Calculated properties

| Compound | Case | Functional | Remark | Quadrupole coupling C_Q of ⁷¹Ga [MHz] | Field-gradient asymmetry η |
|---|---|---|---|---|---|
| amorphous Ga-Zn oxide (Ga:Zn = 5:1) | Ga atom (bonded to 4 O; 3.94 Å from the defect) at an O vacancy holding one H (charge +1; as H on metal; the missing O was bonded to 3 Ga; nearest metals Ga at 1.6 Å, Ga at 2.0 Å, Ga at 3.0 Å, Ga at 3.1 Å and Zn at 3.3 Å) | r²SCAN | such values missed their lab check; a learned potential made the glass; includes a lasting rearrangement of the glass | -10.7 | 0.84 |